HfTa2Cr8Al [P3m1, No. 156] by r2SCAN meta-GGA => unscreened plasma frequency 3.20 eV, rms Fermi velocity ⟨v_F²⟩^(1/2) 2.91 ×10⁵ m/s, bulk resistivity × electron mean free path 15.0 ×10⁻¹⁶ Ω m², minimum plasma energy ħω_p 3.10 eV, maximum Drude plasma frequency 3.41 eV, ρλ along the most favorable axis 11.4 ×10⁻¹⁶ Ω m²
La2Rh4GeP3 [P-4m2] by r2SCAN meta-GGA => unscreened plasma frequency 3.63 eV, rms Fermi velocity ⟨v_F²⟩^(1/2) 3.96 ×10⁵ m/s, bulk resistivity × electron mean free path 15.6 ×10⁻¹⁶ Ω m², minimum plasma energy ħω_p 1.94 eV, maximum Drude plasma frequency 4.23 eV, ρλ along the most favorable axis 11.6 ×10⁻¹⁶ Ω m²
ZrTi2PtN [P4/mmm, No. 123] by r2SCAN meta-GGA => unscreened plasma frequency 3.61 eV, rms Fermi velocity ⟨v_F²⟩^(1/2) 3.51 ×10⁵ m/s, bulk resistivity × electron mean free path 15.4 ×10⁻¹⁶ Ω m², minimum plasma energy ħω_p 3.59 eV, maximum Drude plasma frequency 3.67 eV, ρλ along the most favorable axis 14.7 ×10⁻¹⁶ Ω m²
BaPtAu3 [P63/mmc] by r2SCAN meta-GGA => unscreened plasma frequency 3.61 eV, rms Fermi velocity ⟨v_F²⟩^(1/2) 6.20 ×10⁵ m/s, bulk resistivity × electron mean free path 24.3 ×10⁻¹⁶ Ω m², minimum plasma energy ħω_p 2.90 eV, maximum Drude plasma frequency 3.92 eV, ρλ along the most favorable axis 21.6 ×10⁻¹⁶ Ω m²
Ni2Pt8Zn [C2/m] by r2SCAN meta-GGA => unscreened plasma frequency 3.41 eV, rms Fermi velocity ⟨v_F²⟩^(1/2) 2.74 ×10⁵ m/s, bulk resistivity × electron mean free path 14.0 ×10⁻¹⁶ Ω m², minimum plasma energy ħω_p 3.06 eV, maximum Drude plasma frequency 3.60 eV, ρλ along the most favorable axis 11.2 ×10⁻¹⁶ Ω m²
Ba2RuCuN [P4/mmm, No. 123] by r2SCAN+rVV10 => unscreened plasma frequency 4.08 eV, rms Fermi velocity ⟨v_F²⟩^(1/2) 6.11 ×10⁵ m/s, bulk resistivity × electron mean free path 19.1 ×10⁻¹⁶ Ω m², minimum plasma energy ħω_p 2.46 eV, maximum Drude plasma frequency 6.14 eV, ρλ along the most favorable axis 9.16 ×10⁻¹⁶ Ω m²
PtRh2Te6 [P-31m, No. 162] by r2SCAN+rVV10 => unscreened plasma frequency 4.68 eV, rms Fermi velocity ⟨v_F²⟩^(1/2) 7.52 ×10⁵ m/s, bulk resistivity × electron mean free path 18.3 ×10⁻¹⁶ Ω m², minimum plasma energy ħω_p 3.87 eV, maximum Drude plasma frequency 5.04 eV, ρλ along the most favorable axis 16.0 ×10⁻¹⁶ Ω m²
CoGa2 [I4/mmm] by r2SCAN meta-GGA => unscreened plasma frequency 2.86 eV, rms Fermi velocity ⟨v_F²⟩^(1/2) 3.51 ×10⁵ m/s, bulk resistivity × electron mean free path 24.1 ×10⁻¹⁶ Ω m², minimum plasma energy ħω_p 2.21 eV, maximum Drude plasma frequency 3.14 eV, ρλ along the most favorable axis 20.5 ×10⁻¹⁶ Ω m²
Mn3Zn2N [P4_132, No. 213] by r2SCAN meta-GGA => unscreened plasma frequency 1.58 eV, rms Fermi velocity ⟨v_F²⟩^(1/2) 1.63 ×10⁵ m/s, bulk resistivity × electron mean free path 36.0 ×10⁻¹⁶ Ω m²
PuGa6 [P4/nbm, No. 125] by r2SCAN meta-GGA => unscreened plasma frequency 3.01 eV, rms Fermi velocity ⟨v_F²⟩^(1/2) 4.01 ×10⁵ m/s, bulk resistivity × electron mean free path 23.8 ×10⁻¹⁶ Ω m², minimum plasma energy ħω_p 2.08 eV, maximum Drude plasma frequency 3.38 eV, ρλ along the most favorable axis 19.6 ×10⁻¹⁶ Ω m²
BaNiIrCu [R3m, No. 160] by r2SCAN meta-GGA => unscreened plasma frequency 3.05 eV, rms Fermi velocity ⟨v_F²⟩^(1/2) 4.10 ×10⁵ m/s, bulk resistivity × electron mean free path 23.8 ×10⁻¹⁶ Ω m², minimum plasma energy ħω_p 1.56 eV, maximum Drude plasma frequency 3.57 eV, ρλ along the most favorable axis 17.0 ×10⁻¹⁶ Ω m²
Sc3Hf2Si4 [P4_12_12, No. 92] by r2SCAN meta-GGA => unscreened plasma frequency 1.64 eV, rms Fermi velocity ⟨v_F²⟩^(1/2) 1.77 ×10⁵ m/s, bulk resistivity × electron mean free path 34.7 ×10⁻¹⁶ Ω m², minimum plasma energy ħω_p 0.91 eV, maximum Drude plasma frequency 1.90 eV, ρλ along the most favorable axis 26.3 ×10⁻¹⁶ Ω m²